Compound & Symmetry & Case & Functional & Remark & Result & measured \\
\hline
monoclinic PbNa₂K₂O₄ & #12 & - & HSE06 hybrid DFT & - & mean distance from the Na site to its 4 nearest neighbours 2.262 Å & - \\
orthorhombic bismuth orthophosphate & #63 & P = 2 GPa & r2SCAN meta-GGA & - & lattice constant a 6.955 Å; lattice constant b 6.339 Å; lattice constant c 7.141 Å; density 6.413 g/cm³; mean distance to the nearest neighbour 1.679 Å; shortest distance from O to its first shell of neighbours 1.532 Å & BiPO4 (P21/m) at ambient pressure: density 6.323 g/cm³ \\
rhombohedral HgLi₄Sb₂ & #166 & - & AK13 & - & mean electron mass 0.24 electron masses & - \\
tetragonal AlLiNa₂I₄ & #139 & - & DFT (PBEsol) & doubtful & mean electronic relative permittivity 6.574; long-wavelength refractive index (mean over directions) 2.564 & - \\